Simulation summary

HfCuIr2Co2Al2 in P-4m2 by DFT (PBEsol) → formation energy from the elements -0.6 eV atom⁻¹
tetragonal Li1 Rb1 S2 Zn1 in I-4m2 by PET-MAD-S 1.6 (machine-learned potential) → formation energy from the elements -1.4 eV atom⁻¹
rhombohedral Cr1 Hg1 O2 in R-3m by DFT (PBEsol) → formation energy from the elements -1.4 eV atom⁻¹
cubic Mo2 Ni1 Pd1 Si2 in F-43m by r2SCAN meta-GGA → formation energy from the elements 0.1 eV atom⁻¹
trigonal B1 In5 P3 Sb3 in P3m1 by DFT (PBEsol) → formation energy from the elements 0.2 eV atom⁻¹
monoclinic Mo17 O47 in P2/m by r2SCAN meta-GGA (remark: doubtful: it includes the strain energy of another functional's geometry) → formation energy from the elements -2.1 eV atom⁻¹
triclinic Ag1 Au1 Ga2 Te8 in P-1 by DFT-LDA (remark: doubtful: it includes the strain energy of another functional's geometry) → formation energy from the elements -0.1 eV atom⁻¹
tetragonal Fe2 Ni1 P1 Zn1 in P4/mmm by HSE06 hybrid DFT (remark: not the ground state; doubtful: it includes the strain energy of another functional's geometry) → formation energy from the elements 0.2 eV atom⁻¹
V2Ti3Hf2N7 in R3m by PET-OMat-S (machine-learned potential) → formation energy from the elements -1.5 eV atom⁻¹
trigonal Hf1 O6 Si1 Zr1 in P3m1 by r2SCAN+rVV10 (remark: doubtful: it includes the strain energy of another functional's geometry) → formation energy from the elements -3.1 eV atom⁻¹
trigonal As1 Pd2 Te3 in P-3m1 by SG4 → formation energy from the elements -0.3 eV atom⁻¹
BiAs7S12 in Pm by N12 (remark: doubtful: it includes the strain energy of another functional's geometry) → formation energy from the elements -0.1 eV atom⁻¹